According to r2SCAN+rVV10, the (001) surface of Nb2Cr2C3 [C2/m] has a work function of 4.3 eV.

At the r2SCAN+rVV10 level, Y5Bi4Te [I4/m] shows a net spin moment of 0.0 μ_B/atom.